## PdAs2(100) (Pa-3) covered by TaC(100) (Fm-3m)
r2SCAN+rVV10 results
work of interfacial separation: 1.73 J m-2
shortest nearest-neighbour distance across the interface: 2.69 Å
ΔΦ (TaC relative to PdAs2): -1.41 eV

## RbCl(100) (Fm-3m) covered by Ag3Sn(001) (Pmmn)
r2SCAN+rVV10 results
remark: this method failed a lab check: work of separation
work of interfacial separation: 0.36 J m-2

## Fm-3m NaF(100) on Pbcn AlTaO4(010)
r2SCAN+rVV10 results
work of interfacial separation: 1.11 J m-2
shortest nearest-neighbour distance across the interface: 1.90 Å
potential step due to the interface dipole: -2.62 eV

## P4/mmm Sr2Nb5O9(001) on Pm-3m SmRh(110)
r2SCAN+rVV10 results
work of interfacial separation: 1.65 J m-2
shortest nearest-neighbour distance across the interface: 2.41 Å
ΔΦ (Sr2Nb5O9 relative to SmRh): -0.57 eV